{"formula": "O2(ads) → 2 O(ads) on Rh(111) covered with 3.0 PF3 nm⁻²", "case": "surface cell area 1.01 nm²", "xc": "harmonic transition-state theory on RPBE//rev-vdW-DF2", "remark": "any barrier to entering the layer is left out", "log₁₀ of the reaction probability per gas-surface collision at 300 °C, without blocking by the layer": 0.0}